crystal; case; functional; remark; result
atomic H on N-precovered Ru(0001) (5.9 N/nm²); 1.02 nm² cell; RPBE//rev-vdW-DF2; the same calculation in rev-vdW-DF2 missed its lab check on clean surfaces; "formation energy with H2(g) as the reference state -0.28 eV; change in E_ads with respect to the pristine surface (positive = less strongly bound) 0.19 eV"
N on O's site in amorphous InGaZnO4 of low density (4.75 g/cm³); at an O site originally bonded to Ga at 1.84 Å, Ga at 2.02 Å, In at 2.25 Å, Zn at 2.35 Å, Fermi level at the conduction band minimum, against ½N2 and ½O2; r2SCAN; "a learned potential made the glass; not checked against measurements, and a related check on crystals missed; a single hole may be bound too weakly; one site in one model"; formation energy of the defect in the 0 charge state 4.65 eV